Calculated properties

barium hafnium niobium oxide (Ba2HfNbO6) (space group Fm-3m, cubic) by r2SCAN meta-GGA => mean atomic volume 14.1 Å3/atom
Mo3PtB4 (space group Pmmm), +1.5% uniaxial strain along [100] by DFT (PBEsol) => mean density of states in a window of roughly ±0.2 eV centred on E<sub>F</sub> 0.478 states/eV per atom, strain energy 1.901 meV per atom, longitudinal stress in uniaxial tension (+) or compression (−) 4.258 GPa
Cd2AlIn3S8 (space group R-3m) by DFT (PBEsol) => mean atomic volume 21.9 Å3/atom
TiMo<sub>3</sub>Se<sub>5</sub>Te<sub>3</sub> (space group Cm), +2.25% biaxial strain in the (100) plane, other dimensions held by r2SCAN+D3(BJ) => ⟨d<sub>NN</sub>⟩ 2.595 Å, d<sub>min</sub>(Mo–first shell) 2.534 Å, longest Mo bond length in the first coordination shell 2.790 Å
UNi<sub>2</sub>Si<sub>2</sub> (space group P4/nmm) by DFT (PBEsol) => mean density of states in a window of roughly ±0.2 eV centred on E<sub>F</sub> 1.777 states/eV per atom, degree of spin polarisation around E<sub>F</sub> 72.45 %, largest local spin magnetic moment μ<sub>spin</sub> 1.431 μ_B, Voigt–Reuss–Hill shear modulus 69.48 GPa, modulus of elasticity (Hill average) 184.4 GPa, C<sub>11</sub> 283.6 GPa
CS<sub>2</sub> (space group P4<sub>2</sub>/mnm) by vdW-DF => lowest zone-center optical phonon frequency (negative if imaginary) 62.34 cm^-1
MgV2O6 (space group C2/m) by GLLB-SC => calculated E<sub>g</sub>^dir 4.330 eV
Ru7Co (space group Fm-3m), -0.8% biaxial strain in the (001) plane by optB88-vdW => mean density of states in a window of roughly ±0.2 eV centred on E<sub>F</sub> 1.047 states/eV per atom
cubic Cu<sub>3</sub>N, +5.4% shear strain between [001] and [110] by r2SCAN meta-GGA => strain energy 2.507 meV per atom, stress in shear 1.098 GPa
Ti<sub>2</sub>Au<sub>4</sub>Cd<sub>3</sub> (space group P-3m1) by LAK => mean density of states in a window of roughly ±0.2 eV centred on E<sub>F</sub> 0.609 states/eV per atom
PdCu<sub>2</sub>F<sub>5</sub> (space group C2/m) by r2SCAN meta-GGA => calculated bandgap 0.00 eV
CuNbS<sub>3</sub> (space group R-3) by r2SCAN meta-GGA => theoretical density 4.645 g/cm3, ⟨d<sub>NN</sub>⟩ 2.351 Å, a 6.080 Å, c 16.93 Å, average distance from the S site to its 3 nearest neighbors 2.426 Å
C<sub>14</sub>H<sub>14</sub>N<sub>4</sub>O<sub>6</sub> (space group P-1), +3% uniaxial strain along [100] by HISS => calculated E<sub>g</sub>^dir 4.347 eV
CaCdPH (space group P63mc), -2% biaxial strain in the (0001) plane by DFT-LDA => calculated bandgap 0.96 eV
YScCu<sub>2</sub>O<sub>4</sub> (space group P-3m1), -3.6% biaxial strain in the (0001) plane by r2SCAN meta-GGA => strain along the (0001) plane normal 2.171 %
LaCo<sub>2</sub> (space group Fd-3m), spins ferromagnetic by vdW-DF-C09 (remark: doubtful: it includes the strain energy of another functional's geometry) => formation energy per atom -0.04 eV per atom